formula, symmetry, case, method, remark, result, measured
orthorhombic CuPbSrO3, "Imm2, #44", -, MACE-MPA-0 (machine-learned potential), -, formation energy from the elements -1.59 eV atom⁻¹, -
trigonal HgAs2O6 (11-20) surface, "P-31m, #162", 7.4 Å thin film, HSE06@PBE, -, electron affinity χ 4.77 eV, -
monoclinic Zn4CdMgO6, "Cm, #8", -, MACE-MPA-0 (machine-learned potential), -, formation energy from the elements -1.70 eV atom⁻¹, -
cubic SrF2, Fm-3m, "(110) surface, 8.2 Å film", r²SCAN, -, VBM depth below vacuum 6.89 eV, "SrF2 (Fm-3m): ionisation energy = 10.96 eV (printed as work function, Fermi energy plus half the gap)"
O3-potassium chromium disulfide (11-20) surface, -, 7.2 Å thin film, GGA-PBEsol, -, mean nearest-neighbour distance 2.497 Å; vertical distance between the film's topmost and bottommost nuclei 6.360 Å; shortest nearest-neighbor distance 2.245 Å, -
orthorhombic AlSc4N5, "Immm, #71", -, GGA-PBEsol, doubtful: the gap is so narrow that the bands may be crossed or inverted, calculated minimum direct band gap 0.722 eV, -
diamond (carbon), -, "(110) surface, 10.1 Å thick hydrogen-passivated film", HSE06@PBE, -, calculated band gap E_g 2.83 eV, "bulk C (diamond, Fd-3m): band gap = 5.5 eV (bulk)"
orthorhombic Zn6CdMgO8, "Imm2, #44", -, GGA-PBE, -, average bond length from Cd to its 4 closest atoms 2.190 Å, -
alpha-PbO2-type germania (010) surface, "Pbcn, #60", 13.5 Å thin film, GGA-PBEsol, doubtful: it includes the strain energy of another functional's geometry, specific surface energy 1.61 J/m², -
3C-SiC, F-43m, "(110) surface, 12.4 Å film, hydrogen-capped", LDA, -, calculated minimum direct band gap 1.758 eV, "bulk SiC (cubic, F-43m): smallest direct gap = 6.0 eV (300 K)"
tetragonal Ga2InP3 (100) surface, "I-4m2, #119", 7.9 Å thin film, PET-OMAD-S (machine-learned potential), -, specific surface energy 0.79 J/m², -
karrooite (MgTi2O5), Cmcm, "(001) surface, 10.1 Å film", GGA-PBEsol, -, calculated minimum direct band gap 2.529 eV, bulk MgTi2O5 (Cmcm): band gap = 3.6 eV (298 K)